First-principles data

We ran PBEsol with the coupling to phonons on SiP in Fm-3m and found that its γ is 2.13 mJ/(mol K²). We ran r²SCAN on tetragonal Ag4Ca4Li4K7 in I4/mmm and found that its V/N is 41.1 Å3/atom. We ran r²SCAN on triclinic Zr6Cs12AsF33 in P1 and found that its volumetric mass density is 4.35 g/cm³, its signed distance to the hull of all other phases (positive above) is 25 meV atom⁻¹ and its atomisation energy per atom is 4.96 eV per atom. When tetragonal Tl2PdLi in P4/mmm is calculated with r²SCAN, the volumetric mass density is 10.96 g/cm³, the atomisation energy per atom is 2.69 eV per atom and the DOS at EF is 0.323 per eV per atom. When triclinic NbGa3Ra3Si2O14 in P1 is calculated with r²SCAN, the V/N is 14.8 Å3/atom. When orthorhombic RbClO4 in Pnma is calculated with r²SCAN, the volumetric mass density is 3.16 g/cm³, the signed distance to the hull of all other phases (positive above) is 26 meV atom⁻¹ and the atomisation energy per atom is 2.97 eV per atom. When RbClO4 (Pnma) is measured, the density is 3.01 g/cm³. We ran r²SCAN+rVV10 on K2Li2Th3P4 in P3m1 and found that its magnetic moment is 0.00 μ_B/atom. When Na3Li3Te2F2 in R-3m is calculated with HSE06+D3, the formation energy per atom is -1.87 eV per atom.